Calculated properties

Crystal; Space group; Theory; Remark; mh* (harmonic average over directions) [m0]
ZrSn2O6; P-31m; LDA; doubtful; 1.264